First-principles data

interstitial N atom in the vicinity of the a-HfO2/a-InGaZn4O7 interface, 0.6 Å into the amorphous HfO2 from interface 2, bonded to 3 O at charge +5, bonded to 1 Hf + 1 In + 1 O + 1 Zn at charge -1 by r2SCAN (remark: one site in one model; shallow levels aren't counted; includes a wider rearrangement of the stack; its depth differs with its charge) → stable charge state at the VBM of amorphous InGaZn4O7 5 e, q(E_F = E_CBM), a-InGaZn4O7 2 e